Computed values

- ferroelectric orthorhombic HfO2, substitutional aluminum impurity at the hafnium site adjacent to a substitutional tantalum impurity at the hafnium site: PBE0 (remark: some electrons of Al_Hf–Ta_Hf(-4) may be the host's own; Al_Hf–Ta_Hf(-4) may not be converged; some electrons of Ta_Hf(-3) may be the host's own) pair binding energy (positive if bound) for Al_{Hf}[-] + Ta_{Hf}[3-] -> (Al_{Hf}–Ta_{Hf})[4-] -0.14 eV